First-principles data

| Crystal | System | Theory | Remark | E$_P$ per atom, from He gas [eV] | E$_a$ for diffusion [eV] |
|---|---|---|---|---|---|
| one helium atom introduced into the amorphous Ta$_4$N$_5$ structure | in one cell, at the highest saddle of the easiest endless path, with nearby atoms N 1.88, N 1.88, N 1.90, Ta 1.98, Ta 2.44, Ta 2.48 Å away, without zero-point energy | RPBE on rescaled r2SCAN geometries | not checked against measurements; for H in metallic glasses such barriers are mostly above the measured ones; a learned potential made the glass | 3.57 | 2.78 |